DFT results

| Formula | Symmetry | Theory | Result | lab value |
|---|---|---|---|---|
| tetragonal intermetallic Pd12GaBi3 | P4/mmm | DFT-r2SCAN | C_abs/V of a small sphere in water (400–700 nm) 12 μm²/μm³; C_abs/V of a small sphere in water (700–1350 nm) 3.0 μm²/μm³ | - |
| cubic potassium uranium ruthenium oxide K2URuO6 | Fm-3m | DFT-r2SCAN | DOS(E_F) (with SOC) 0.27 per eV per atom | - |
| Hf3Co4Ge2Si2 | Immm | DFT-r2SCAN | PDOS(E_F) of hafnium 5d orbitals per eV per atom of Hf 0.35; PDOS(E_F) of cobalt 3d orbitals per eV per atom of Co 0.61; PDOS(E_F) of germanium 4s orbitals per eV per atom of Ge 0.009; PDOS(E_F) of germanium 4p orbitals per eV per atom of Ge 0.13; PDOS(E_F) of silicon 3p orbitals per eV per atom of Si 0.17 | - |
| tetragonal intermetallic LaPdAuIn2 | P4/nmm | DFT-r2SCAN | calculated band-gap energy (incl. SOC) 0.00 eV | - |
| monoclinic calcium aluminum arsenide Ca3Al2As4 | C2/c | r2SCAN + spin-orbit coupling | r2SCAN E_g w/ SOC 1.42 eV | - |
| monoclinic intermetallic ScHfPd3 | C2/m | DFT-r2SCAN | ΔE_f -0.79 eV/atom | - |
| triclinic AgH3C5O3S | P-1 | DFT-r2SCAN | C11 24.0 GPa; C12 12.3 GPa; C13 19.8 GPa; C22 40.2 GPa; C23 21.6 GPa; C33 58.0 GPa | - |
| triclinic C9H8ClNO3 | P-1 | DFT-HSE06 | calculated E_g (direct) 4.25 eV; calculated band-gap energy (incl. SOC) 4.11 eV | - |
| N2H9InP2O8 | Fdd2 | DFT-r2SCAN | EFG V_zz (N) -0.81 ×10²¹ V/m²; N-site field-gradient asymmetry parameter 0.44; size of the N NMR quadrupolar coupling C_Q 0.400 MHz; N NQR frequency ν_NQR (highest line) 0.344 MHz; EFG V_zz (In) 4.23 ×10²¹ V/m²; In-site field-gradient asymmetry parameter 0.01 | - |
| orthorhombic intermetallic Ti6Mn5Ir | Immm | DFT-r2SCAN | electronic DOS at the Fermi energy 0.65 per eV per atom | - |
| monoclinic intermetallic Sr2Cu4Zn5 | C2/m | DFT-r2SCAN | atomic volume 19.0 Å³/atom | - |
| SiO2 | C2/m | DFT-r2SCAN | effective mass of electrons 0.65 m_e | SiO2 (amorphous): electron mass = 0.5 m_e (film, tunnelling effective mass, thermally grown thin oxide, Fowler-Nordheim tunnelling) |
| rhombohedral intermetallic YTi2Zn9 | R-3m | DFT-r2SCAN | minimum Zn–Zn interatomic distance 2.50 Å; distance between the nearest titanium and zinc atoms 2.86 Å; distance between the nearest yttrium and zinc atoms 2.96 Å | - |
| Zr4PdGa | I422 | DFT-r2SCAN | bare plasma frequency ω_pl 2.67 eV; √⟨v_F²⟩ 2.27 ×10⁵ m/s; ρλ 18.3 ×10⁻¹⁶ Ω m²; minimum plasma energy ħω_p 2.06 eV; maximum Drude plasma frequency 3.59 eV; product of resistivity and electron mean free path along the most favourable axis 11.9 ×10⁻¹⁶ Ω m² | - |
| orthorhombic cadmium zinc oxide CdZnO2 | Cmc21 | DFT-r2SCAN | distance between the nearest zinc and oxygen atoms 1.96 Å; distance between the nearest cadmium and oxygen atoms 2.21 Å | - |
| Ca9Y3Co4O24 | P1 | r2SCAN+U | valence band effective density of states N_v at 300 K 4.1e+20 cm⁻³; E(VB) − E(VB−1) in the spin channel of the valence-band maximum 0.01 eV; splitting between the highest spin-up and highest spin-down valence states 0.14 eV | - |